Calculated properties

Pt(111)/w-AlN(0001)/Pt(111) capacitor in short circuit, 8 cation planes thick, fcc Pt strained to fit the film, abrupt single-domain model, with 1/3 H added for each outermost cation at its top interface, polarized away from the top interface; PBEsol on r2SCAN+rVV10 geometries (remark: not checked against measurements; an electrode reconstructed; an electrode reconstructed in the reference capacitor; includes any change in the interface's reconstruction); H uptake energy of the interface relative to the stoichiometric interface and H<sub>2</sub> at 0 K, uncorrected -0.73 eV per H added
RuO<sub>2</sub>/o-Hf<sub>0.5</sub>Zr<sub>0.5</sub>O<sub>2</sub>/RuO<sub>2</sub> stack in short circuit ((001)-oriented Pca2_1 film, O-terminated (100) electrodes), 8 cation planes thick, ordered alloy, rutile RuO2 strained to fit the film, abrupt single-domain model, polarization counted from cubic fluorite, with 1/2 H added for each outermost cation at its top interface, polarized toward the top interface; RPBE on r2SCAN+rVV10 geometries (remark: not checked against measurements; an electrode reconstructed; an energy is sensitive to spin; the reference film became distorted at an interface; includes any change in the interface's reconstruction); H uptake energy of the interface relative to the stoichiometric interface and H<sub>2</sub> at 0 K, uncorrected -0.51 eV per H added